Calculated properties

- monoclinic Y2Cu2Al3 (No. 12): r2SCAN average volume of yttrium atoms by Bader partitioning 16.5 Å3, average volume of copper atoms by Bader partitioning 23.7 Å3, average volume of aluminum atoms by Bader partitioning 16.6 Å3